DFT results

- A15 Nb3Ir, crystal structure from r2SCAN: r2SCAN+SOC average Fermi velocity 4.49 ×10⁵ m/s
- orthorhombic Ti2Sn3 in Cmce, orthorhombic, r2SCAN cell and atomic positions, with b > c > a: DFT-r2SCAN average Fermi velocity 3.48 ×10⁵ m/s
- SrMg2 Laves phase, crystal structure from r2SCAN: DFT-PBEsol average Fermi velocity 5.07 ×10⁵ m/s
- tetragonal LuB4 in P4/mbm, tetragonal, crystal structure from r2SCAN: DFT-r2SCAN average Fermi velocity 7.51 ×10⁵ m/s
- Pt3Sb2 in Ibam, r2SCAN structure, axes c < a < b: DFT-PBEsol average Fermi velocity 6.88 ×10⁵ m/s
- cubic RhP3 in Im-3, cubic, crystal structure from r2SCAN: DFT-PBEsol (remark: its Fermi surface is small, so slight doping could change this greatly) average Fermi velocity 3.75 ×10⁵ m/s
- hexagonal La10Si8O3 in P6/mmm, hexagonal, crystal structure from r2SCAN: DFT-HSE06 average Fermi velocity 3.40 ×10⁵ m/s
- hexagonal CaZnGe in P63/mmc, hexagonal, crystal structure from r2SCAN: LAK (remark: its Fermi surface is small, so slight doping could change this greatly) average Fermi velocity 4.27 ×10⁵ m/s